Calculated properties

trigonal VSc₂N₃(101̄0) (space group P3̄m1), 10.5 Å thin film by LDA -> average distance from each atom to its closest neighbor 2.034 Å, z_max − z_min of the slab's atomic positions 9.400 Å, separation of the closest pair of atoms 1.833 Å
hexagonal AsTe (space group P6₃/mmc) by PBEsol -> mean density of states in a window of roughly ±0.4 eV centred on EF 0.526 states/eV per atom
half-Heusler BiCuMg(110), 9.0 Å thin film by PBEsol -> mean density of states in a window of roughly ±0.2 eV centred on EF 0.196 states/eV per atom
rhombohedral AlAu₄ (space group R3̄m), Ge_Al, substitution level 1/7 by PBEsol -> mean density of states in a window of roughly ±0.4 eV centred on EF 0.303 states/eV per atom
Sn4S5Se3 (space group Pm), sheet, 1 layer by LDA (remark: doubtful: it includes the strain energy of another functional's geometry) -> ΔEf -0.40 eV/atom
tetragonal PbMgO₂ (space group P4mm), 2D form, 1-layer by rev-vdW-DF2 (remark: doubtful) -> ionisation energy 4.87 eV
monoclinic ordered MoS₁.₅Se₀.₅ (space group Cm), 2D form, 4L by HSE06@PBE (remark: doubtful) -> electron affinity 5.02 eV
α-cristobalite SiO₂(001), 12.4 Å thin film by PBE -> surface energy per unit area 1.89 J/m2; vs experimental value: SiO2 (phase not stated): mean surface energy = 0.287 J/m² (surface free energy in vacuo)
monoclinic Bi₄LaMg₄Na (space group P2/m) by PBE -> ΔEf -0.46 eV/atom
GeSi9 (space group R3m), Ga substituting for Si (site 5 of 9), 1 in 36 by PBEsol0 (remark: doubtful: the k-mesh, or the interpolation on it, may be too coarse) -> theoretical largest gap near EF 0.968 eV
monoclinic ordered W₀.₅Mo₀.₅STe (space group Cm), 2D form, 1-layer by HSE06@PBE -> ionisation energy 5.16 eV
cubic Mn (space group Fm3̄m) by MEAM (force field) -> VRH shear modulus G 39.65 GPa, Young's modulus (Voigt–Reuss–Hill average) 108.4 GPa, elastic constant C11 162.6 GPa, elastic constant C12 123.1 GPa, elastic constant C44 63.03 GPa, Poisson's ratio from the Hill-averaged bulk and shear moduli 0.367; vs experimental value: Mn (A12, I-43m): Poisson's ratio = 0.236; Mn (α, I-43m): shear modulus = 79.5 GPa, Young's modulus = 198 GPa (298 K)
orthorhombic VHfO₄ (space group Pmc2₁) by PBEsol -> mass density 4.680 g/cm^3, average distance from each atom to its closest neighbor 1.865 Å, lattice parameter a 3.845 Å, cell length b 9.148 Å, c 5.920 Å, avg. distance from Hf to its 5 NNs 2.002 Å
tetragonal ZrZn₄Sb₂As₂ (space group P4/mmm), Bi_Zr, substitution level 1/4 by PBEsol -> mean density of states in a window of roughly ±0.4 eV centred on EF 0.263 states/eV per atom
monoclinic Cd₄Mg₂Te₅S (space group Cm) by PBEsol (remark: doubtful: it relaxed to a cell whose proportions differ from the given one's by over 8%) -> theoretical bandgap energy 1.05 eV
Ga2AlAs3 (space group P3m1), Si substituting for Ga (site 1 of 2), 1 in 8 by LDA (remark: doubtful: it includes the strain energy of another functional's geometry) -> ΔE_sub 1.23 eV
PtCu5 (space group Cmmm) by MEAM (force field) -> V/N 12.4 A^3/atom
rock-salt YBi (space group Fm-3m), (001) surface, 18.7 Å film by WC (remark: doubtful: it includes the strain energy of another functional's geometry) -> surface energy per unit area 0.59 J/m2
Mo4Se7Te (space group P3m1), neutral Se vacancy (site 3 of 7), 48-atom cell, from the pure elements by LDA (remark: doubtful: it includes the strain energy of another functional's geometry) -> ΔEf 3.30 eV
tetragonal RuCuBaAs₂ (space group I4̄m2) by PBE -> lattice parameter a 4.142 Å, c 12.68 Å
SnO₂, (100) thin film, about 11 Å thick, with selenium in place of the outermost oxygen by PBE (remark: doubtful) -> work function φ 5.27 eV
orthorhombic MoW₂Ta₂(010) (space group Fmm2), 4.6 Å thin film by r2SCAN -> work function φ 4.69 eV
orthorhombic ordered Ga₀.₅Al₀.₅As(110) (space group Pmn2₁), 7.2 Å thin film by PBEsol -> average distance from each atom to its closest neighbor 2.500 Å, z_max − z_min of the slab's atomic positions 6.994 Å, separation of the closest pair of atoms 2.390 Å
cubic GaBaLi₃Te₄ (space group P4̄3m), neutral V_Te, 36-atom supercell by PBE+D3 -> theoretical largest gap near EF 0.883 eV, theoretical gap between the highest occupied and lowest unoccupied levels 0.883 eV